First-principles data

MoCaF6 (R-3); GW (G0W0 from r2SCAN); theoretical E_g 4.01 eV
SrMgAsBr (R-3m); HSE; theoretical E_g 2.49 eV
Zn6Y2Ge3 (P-62m); r²SCAN; theoretical E_g 0.00 eV
CsBi3S5 (Pnma); HSE; theoretical E_g 1.99 eV
MoNb4Co2Se12 (C2/m); HSE; theoretical E_g 0.00 eV
C5H10CuO6 (P21); HSE; theoretical E_g 4.09 eV
Pd3CeCs2S6 (Fmmm); r2SCAN+rVV10; theoretical E_g 0.92 eV
C18H26N4O12Zn (P-1); HSE; theoretical E_g 4.46 eV
Y2Ge2O7 (P43212); HSE; theoretical E_g 5.83 eV
SrGeF6 (Fm-3m); HSE; theoretical E_g 8.69 eV
beta-TiH2P2O8; HSE; theoretical E_g 4.62 eV
FeBaBP2O9 (P-1); HSE; theoretical E_g 4.04 eV
RuY2Ge2 (P4/mbm); HSE; theoretical E_g 0.00 eV
Sr3PN (Pm-3m); HSE; theoretical E_g 1.30 eV
NaCeO5P (C2/c); r²SCAN; theoretical E_g 2.30 eV
PdTi2N (P63/mmc); r²SCAN; theoretical E_g 0.00 eV